[r2SCAN meta-GGA] Na2Ti2As2O [I4/mmm, no. 139]: K_0 = 67 GPa
[r2SCAN meta-GGA] Au2Al2Sn [P63/mmc]: K_0 = 104 GPa
[r2SCAN meta-GGA] KNa2Sb [Fm-3m, no. 225]: K_0 = 21 GPa
[r2SCAN meta-GGA] K2NaInSb2 [Cmce]: K_0 = 21 GPa
[r2SCAN meta-GGA] ScPt6Sn [P4/mmm, no. 123]: K_0 = 219 GPa
[r²SCAN+U] Ba3MoO6 [P21/c, no. 14]: K_0 = 103 GPa
[r²SCAN+U] Ba2U2O7 [Imma, no. 74]: K_0 = 112 GPa
[r²SCAN+rVV10] InTa7O19 [P-6c2]: K_0 = 208 GPa
[r2SCAN meta-GGA] Li6TeO6 [R-3, no. 148]: K_0 = 53 GPa
[r2SCAN meta-GGA] Ni7Ir3 [C2/m, no. 12]: K_0 = 246 GPa
[r²SCAN+rVV10] AgCd2InS4 [Pmn21, no. 31]: K_0 = 62 GPa
[r²SCAN+rVV10] InTa3O9 [P21/m]: K_0 = 144 GPa
[r²SCAN+U] monoclinic CuO: K_0 = 112 GPa
[r2SCAN meta-GGA] ScNiGa3 [Pnma]: K_0 = 107 GPa
[r2SCAN meta-GGA] Ba3Pd6Pb5 [Immm, no. 71]: K_0 = 57 GPa
[r²SCAN+rVV10] anticotunnite Rb2S: K_0 = 19 GPa
[r2SCAN meta-GGA] Nd2Cu2Hg [P4/mbm, no. 127]: K_0 = 70 GPa
[r²SCAN+rVV10] Y2Ir2Sn [Immm]: K_0 = 132 GPa
[r2SCAN meta-GGA] ScMn2Ga5 [I4/mmm]: K_0 = 88 GPa
[r²SCAN+U] Zn3MnS4 [I-42m]: K_0 = 74 GPa
[r²SCAN+rVV10] Zr3Te2 [I4/mmm, no. 139]: K_0 = 53 GPa
[r2SCAN meta-GGA] Pd2As [P-62m]: K_0 = 153 GPa
[r2SCAN meta-GGA] Sc4OsPt3 [Im-3m, no. 229]: K_0 = 161 GPa
[r2SCAN meta-GGA] ordered Mg0.2Zn0.8O [Cmc21, no. 36]: K_0 = 144 GPa